{"formula": "AgAlCo", "sg": "I4mm", "case": "under biaxial strain of +4.5% in the (001) plane", "xc": "r²SCAN", "remark": "without LO-TO splitting", "top optical phonon [cm-1]": 300}
{"formula": "CrO3 (chromic anhydride)", "sg": "Ama2", "xc": "PBE+D3(BJ)", "remark": "without LO-TO splitting", "top optical phonon [cm-1]": 1049}